When H at the Σ3 [1-10] symmetric tilt grain boundary with (111) boundary plane in bcc Mo (interstitial, 5.82 solute atoms per nm²) is calculated with LAK + Landauer transport (remark: the same calculation in r2SCAN missed its lab check on pure metals' clean boundaries), the solute-induced increase in specific grain boundary resistance is 0.122 fΩ m², the RA is 0.927 fΩ m², the ⟨R⟩, average electron reflection probability is 51.8 % and the Landauer conductance per unit cross-sectional area is 0.5595 ×10¹⁵ S/m².